DFT results

formula & system & theory & remark & infrared intensity (per cell, field normal to the surface) [km/mol] \\
\hline
OH-terminated α-cristobalite SiO$_2$(101) with 4.9 single Si-OH groups per nm² & band of the bend of OH bonded to Ga (one mode per cell) at the reacting site after the step Ga-O-H* + HfCl4 → Ga-O-HfCl3* + HCl (earlier: GaMe3 binds at O-H and loses Me as CH4, then H2O replaces the grafted group's Me with OH, releasing CH4 (twice)), A$_{cell}$ = 1.6 nm² & DFT-PBEsol & not checked against measurements; another conformer than in r2SCAN+rVV10; the product may have lower forms & 29 \\